Simulation summary

We ran PET-OMat-S (machine-learned potential) on V2CrCo (P4/mmm) and found that its cell volume per atom is 12.1 Å3/atom.
When Co1 Ga1 Rh2 V12 (Fm-3) is calculated with MACE-MPA-0 (machine-learned potential), the cell volume per atom is 13.2 Å3/atom.
We ran DFT-PBEsol on Ga4 N1 P2 Sb1 (Fmm2) and found that its cell volume per atom is 19.0 Å3/atom.
We ran DFT-HSE06 on ZnHgGe2P3As (P1) and found that its cell volume per atom is 21.8 Å3/atom.
When Bi1 Cl1 F2 (Cmcm) is calculated with DFT-HSE06, the cell volume per atom is 17.7 Å3/atom.
We ran DFT-PBEsol on Br4 Cl2 K1 Mg1 Sb1 (C2) and found that its cell volume per atom is 32.4 Å3/atom.
We ran DFT-PBEsol on Ga2 La3 Rh4 (C2/m) and found that its cell volume per atom is 20.4 Å3/atom.
When Ag2 Nb3 (I4/mmm) is calculated with r²SCAN+D3(BJ), the cell volume per atom is 17.3 Å3/atom.
When C3 Nb1 Se6 Ta5 (Cm) is calculated with rVV10, the cell volume per atom is 17.9 Å3/atom.
When Ba2 Cu3 O5 (Immm) is calculated with DFT-r2SCAN, the cell volume per atom is 13.8 Å3/atom.
When Cs1 K1 S1 (Pnma) is calculated with DFT-PBEsol, the cell volume per atom is 33.8 Å3/atom.
We ran DFT-HSE06 on Si5 Sn7 (Cm) and found that its cell volume per atom is 30.7 Å3/atom.
When As2 Cd2 K1 Rb1 (P-3m1) is calculated with DFT-r2SCAN, the cell volume per atom is 31.0 Å3/atom.
We ran DFT-r2SCAN on Y2ScHf3Ir6 (Immm) and found that its cell volume per atom is 18.0 Å3/atom.
We ran DFT-r2SCAN on Ti2IrGe2 (P4/mnc) and found that its cell volume per atom is 15.3 Å3/atom.
We ran DFT-HSE06 on Cd2 S2 Se1 Te3 Zn4 (C2) and found that its cell volume per atom is 24.0 Å3/atom.